Calculated properties

According to r2SCAN, orthorhombic LaBO<sub>3</sub> (Pmma) has a G-modulus of 52 GPa and an elastic modulus (E) of 136 GPa.
According to r2SCAN, cubic Fe<sub>2</sub>CoRh (Fm-3m) has a G-modulus of 88 GPa and an elastic modulus (E) of 231 GPa.
According to r2SCAN, monoclinic Nd<sub>2</sub>CoGe<sub>2</sub> (C2/m) has a G-modulus of 47 GPa and an elastic modulus (E) of 115 GPa.
At the r2SCAN level, hexagonal KNi<sub>2</sub>In<sub>9</sub> (P6/mmm) shows a G-modulus of 25 GPa and an elastic modulus (E) of 64 GPa.
According to r²SCAN+rVV10, TlCu3In6SiTe13 (P1) has a G-modulus of 14 GPa and an elastic modulus (E) of 37 GPa.
At the r2SCAN level, cubic Au<sub>3</sub>Sn<sub>2</sub>Si<sub>3</sub>P<sub>6</sub> (I-43m) shows a G-modulus of 41 GPa and an elastic modulus (E) of 107 GPa.
At the r²SCAN+U+rVV10 level, rhombohedral Cr<sub>3</sub>VO<sub>6</sub> (R3) shows a G-modulus of 98 GPa and an elastic modulus (E) of 258 GPa.
According to r2SCAN, monoclinic OsSi<sub>2</sub>S<sub>2</sub> (P2<sub>1</sub>/c) has a G-modulus of 106 GPa and an elastic modulus (E) of 258 GPa.
At the r2SCAN level, orthorhombic Ra<sub>3</sub>SiO (Pnma) shows a G-modulus of 19 GPa and an elastic modulus (E) of 49 GPa.
At the r²SCAN+rVV10 level, rhombohedral MgPo (R-3m) shows a G-modulus of 23 GPa and an elastic modulus (E) of 58 GPa.
At the r2SCAN level, orthorhombic VMnCo<sub>4</sub>Ge<sub>2</sub> (Amm2) shows a G-modulus of 100 GPa and an elastic modulus (E) of 257 GPa.
According to r2SCAN, orthorhombic ZnAl<sub>2</sub>SiN<sub>4</sub> (Pmc2<sub>1</sub>) has a G-modulus of 130 GPa and an elastic modulus (E) of 325 GPa.
At the r2SCAN level, orthorhombic Re<sub>2</sub>IrB<sub>6</sub> (Pmmn) shows a G-modulus of 214 GPa and an elastic modulus (E) of 525 GPa.
At the r²SCAN+rVV10 level, rhombohedral Rb<sub>2</sub>BrCl<sub>5</sub> (R-3m) shows a G-modulus of 8 GPa and an elastic modulus (E) of 21 GPa.
At the PBEsol level, rhombohedral Ta<sub>3</sub>Ru<sub>2</sub> (R-3m) shows a G-modulus of 90 GPa and an elastic modulus (E) of 241 GPa.
At the r²SCAN+rVV10 level, monoclinic Li<sub>2</sub>Sn<sub>2</sub>S<sub>3</sub> (C2/m) shows a G-modulus of 21 GPa and an elastic modulus (E) of 51 GPa.
According to r2SCAN, hexagonal Ta<sub>4</sub>W<sub>3</sub> (P6/mmm) has a G-modulus of 84 GPa and an elastic modulus (E) of 225 GPa.
According to r2SCAN, rhombohedral Nb<sub>2</sub>Be<sub>3</sub>Si (R-3m) has a G-modulus of 159 GPa and an elastic modulus (E) of 371 GPa.
According to r2SCAN, orthorhombic Zr<sub>7</sub>Cu<sub>10</sub> (Cmce) has a G-modulus of 46 GPa and an elastic modulus (E) of 123 GPa.
At the PBEsol level, hexagonal InBi (P-6m2) shows a G-modulus of 8 GPa and an elastic modulus (E) of 21 GPa.
According to r2SCAN, monoclinic Sm<sub>3</sub>VO<sub>7</sub> (C2/m) has a G-modulus of 41.2 GPa and an elastic modulus (E) of 108 GPa.
At the r2SCAN level, hexagonal Ti<sub>4</sub>AlC<sub>3</sub> (P6<sub>3</sub>/mmc) shows a G-modulus of 150 GPa and an elastic modulus (E) of 353 GPa.
According to r2SCAN, SnGeO4 (Cmmm) has a G-modulus of 118 GPa and an elastic modulus (E) of 302 GPa.
At the r2SCAN level, cubic Nb<sub>6</sub>InSi (F4<sub>1</sub>32) shows a G-modulus of 55 GPa and an elastic modulus (E) of 149 GPa.
At the r2SCAN level, hexagonal Ge<sub>2</sub>ON<sub>2</sub> (P-62m) shows a G-modulus of 40 GPa and an elastic modulus (E) of 106 GPa.
According to r²SCAN+rVV10, GeAs2Se4 (R-3m) has a G-modulus of 29 GPa and an elastic modulus (E) of 72 GPa.
According to r²SCAN+D4, triclinic CuGaAlF<sub>7</sub> (P-1) has a G-modulus of 29 GPa and an elastic modulus (E) of 67 GPa.
According to r2SCAN, NaTl-type LiZn (Fd-3m) has a G-modulus of 30 GPa and an elastic modulus (E) of 75 GPa.
At the PBEsol level, Ti2Tc5Ge2 (P3m1) shows a G-modulus of 93 GPa and an elastic modulus (E) of 248 GPa.
At the r2SCAN level, monoclinic CaLu<sub>3</sub>AlSiO<sub>9</sub> (P2<sub>1</sub>/c) shows a G-modulus of 75.1 GPa and an elastic modulus (E) of 191 GPa.
According to r²SCAN+rVV10, orthorhombic PtSnS (Pca2<sub>1</sub>) has a G-modulus of 69 GPa and an elastic modulus (E) of 177 GPa.
At the r2SCAN level, orthorhombic Be<sub>2</sub>SiO<sub>4</sub> (Pmn2<sub>1</sub>) shows a G-modulus of 99 GPa and an elastic modulus (E) of 239 GPa. In experiments on Be2SiO4 (phenacite, R-3), the shear modulus is 98.9 GPa (single crystal, 298 K, isotropic average).